{"formula": "one In atom on free-standing monolayer 1T-HfS2 with two S vacancies, one in each face and as close as they can be", "case": "where it lands", "xc": "r2SCAN+rVV10", "remark": "the spin state depends on the k-mesh", "In magnetic moment (Hirshfeld) [μB]": 0.07, "net magnetic moment (spin) [μB]": 1}
{"formula": "single In atom on suspended single-layer 1T-ZrS2 with one V_S in the top face", "case": "adsorption site on approach from below", "xc": "r2SCAN+rVV10", "remark": "the spin state depends on the k-mesh", "In magnetic moment (Hirshfeld) [μB]": 0.00, "net magnetic moment (spin) [μB]": 1}